Formula & Space group & Case & Theory & Remark & Result \\
\hline
Si2N2O & Cmc21 & interstitial H, charge +1, atom: N with 1 H at 1.04 Å and 3 Si at 1.83 to 1.85 Å, 1.0 Å from the defect & PBEsol ΔSCF on r2SCAN geometries & such values missed their lab check & core-level N 1s binding-energy shift (relative to the perfect crystal) 3.00 eV \\
reaction In(SiH$_3$)$_2$(g) + e⁻ → In(SiH$_3$)(g) + SiH$_3$⁺(g) + 2e⁻ & - & - & ωB97M-V//ωB97X-D3(BJ) & not checked against measurements & thermochemical threshold energy at 0 K 9.27 eV \\
the gas-phase reaction Ir(Me-amd)(C2H4)2 + H2 → IrH(C2H4)2 + HMe-amd & - & Me-amd: N,N'-dimethylacetamidinato & r2SCAN-D4//PBE0-D3(BJ) & not checked against measurements & reaction enthalpy at 298 K 108.1 kJ/mol \\
amorphous In-Ga-Zn oxide (In:Ga:Zn = 2:1:1) & - & Zn atom (bonded to 5 O; 2.49 Å from the defect) at interstitial H (charge +1; as a hydroxyl; nearest metals Zn at 2.5 Å, In at 2.5 Å, In at 2.6 Å, Ga at 2.7 Å and In at 3.1 Å) & LAK on r2SCAN geometries & such values missed their lab check; a learned potential made the glass & quadrupole coupling C_Q of ⁶⁷Zn 14.0 MHz \\
elementary step Mo(cyclo[CCHCHCHCH])(CO)2(NO)(ads) → Mo(CO)2(NO)(ads) + cyclo[CCHCHCHCH](ads) on the Mo(110) surface & - & - & rev-vdW-DF2 & this method missed its lab check; a ligand is bound by another atom than usual; the barrier may be far too high, as the path may not begin at the reactant's lowest pose; DFT didn't follow the whole path & activation barrier from the adsorbed reactant 2.87 eV \\
interstitial hydrogen near the interface of SiO$_2$ with Si$_{0.75}$Ge$_{0.25}$(001) pseudomorphically strained to Si & - & distance to interface 2 = 2.0 Å, in a-SiO$_2$, CN(O) = 1 at q = +1, CN(H) = 1 at q = -1 & hybrid DFT (HSE06) & one site in one model; a metastable level; the defect moves or rebonds away from this site; its depth differs with its charge; this method missed its lab check & vertical level above valence band of Si0.75Ge0.25 (charge 0 to -1) 0.89 eV; relaxation energy after the vertical transition (charge 0 to -1) 0.29 eV; mass-weighted displacement ΔQ between the charge states (0/-1) 4.1 amu^½ Å \\
rock salt AlN with Dy on 16.7% of the cation sites & - & stress-free, one quasi-random Al40Dy8N48 cell & r2SCAN+rVV10 & - & volume per cation site 19.03 Å³ \\
Al(C2H5)2Cl adsorbed on Al-terminated Al3Ta(110) & - & - & optB88-vdW//rev-vdW-DF2 & the same calculation in rev-vdW-DF2 missed its lab check on binding energies; some starts fell apart, so it may be short-lived & harmonic free energy of adsorption at 10 Pa (200 °C) -0.27 eV; harmonic free energy of adsorption at 10 Pa (300 °C) 0.02 eV; harmonic free energy of adsorption at 10 Pa (400 °C) 0.30 eV \\
amorphous In$_2$O$_3$ (a-In$_2$O$_3$) & - & 12 non-hydroxyl O atoms (those within 4 Å of the defect) at interstitial H (charge +1; as a hydroxyl; nearest metals In at 2.6 Å, In at 2.6 Å, In at 2.7 Å, In at 3.1 Å and In at 3.3 Å) & DFT (r2SCAN) & not checked against measurements; a learned potential made the glass; without the cell's charged background, about 0.2 eV higher per unit of positive charge & mean initial-state O 1s binding-energy shift (relative to the same atoms without the defect) -0.02 eV \\
orthorhombic Al3 Ni5 & Cmmm & 0.2 at.% Ni excess, a < b & PBEsol + dilute-defect thermodynamics & the same calculation in r2SCAN missed its lab check on diffusion in compounds; a lower path may exist & effective activation energy at 300 °C of diffusion by the Al antisite-vacancy pair, formation plus migration (along b) 4.25 eV; effective activation energy at 300 °C of diffusion by the divacancy, formation plus migration (along b) 3.80 eV; effective activation energy at 300 °C of diffusion by the Al interstitial, formation plus migration (along b) 5.74 eV \\
MoO$_2$Cl$_2$ adsorbed on the bare (111) facet of Pd & - & molecularly adsorbed at 0.95 per nm² & vdW-DF2 & the same calculation in r2SCAN+rVV10 missed its lab check; at best metastable, as a reacted form is lower in r2SCAN+rVV10 & adsorption energy (negative if bound) -0.63 eV \\
S-substitutional Cr in freestanding ML 2H-WS$_2$ & - & - & hybrid DFT (HSE06) & may be a broken-symmetry spin state; such sites, shapes and spins missed their lab check & net spin moment (charge 0) 4 μB; net spin moment (charge -1) 3 μB \\
amorphous InGaZnO_x (In/Ga/Zn molar ratio 1/3/6) & - & O atom (bonded to 1 In, 1 Ga and 1 Zn at 1.83 to 2.11 Å), defect-free, melt-quenched sample 3 & r2SCAN with semicore states & such values missed their lab check; a learned potential made the glass & quadrupole coupling C_Q of ¹⁷O 4.96 MHz \\
CH3CH(CH3)O adsorbed on Si-terminated C49-TiSi2(021) (axes a < c < b) & - & - & rev-vdW-DF2 & this method missed its lab check & formation energy (against CH4(g), H2O(g) and H2(g)) 0.44 eV \\
amorphous In-Zn oxide (In:Zn = 1:1) & - & Zn atom (with a share of the trapped electrons; neighbours O at 1.82, 1.87 and 1.90 Å; nearest metal Zn at 2.89 Å; 3.33 Å from the defect) at an O vacancy (charge 0; the missing O was bonded to 3 In and 1 Zn; nearest metals Zn at 1.8 Å, In at 2.0 Å, In at 2.5 Å, In at 2.7 Å and Zn at 2.8 Å) & HSE06 on r2SCAN geometries & such values missed their lab check; a learned potential made the glass & quadrupole coupling C_Q of ⁶⁷Zn 56.1 MHz; field-gradient asymmetry η 0.51 \\
α-cristobalite SiO$_2$(101) surface with 4.9 single silanol groups per nm² & - & C atom (in C8H14HfNO; bonded to H, 2 C and Hf; one of 5 alike) of the adsorbed product of the step O-Hf(C5H5)(NMe2)2* + MeOH → O-Hf(C5H5)(NMe2)(OMe)* + HNMe2 (earlier: HfCp(NMe2)3 binds at O-H and loses NMe2 as HNMe2), 0.61 nm⁻² coverage & r2SCAN ΔSCF on r2SCAN+rVV10 geometries & not checked against measurements; the product may have lower forms & core-level C 1s binding-energy shift (relative to C bonded to H, 2 C and Hf in gaseous HfCp(NMe2)3) 0.34 eV; initial-state part of the C 1s shift (relative to C bonded to H, 2 C and Hf in gaseous HfCp(NMe2)3) 0.78 eV; final-state (screening) part of the C 1s shift (relative to C bonded to H, 2 C and Hf in gaseous HfCp(NMe2)3) -0.44 eV \\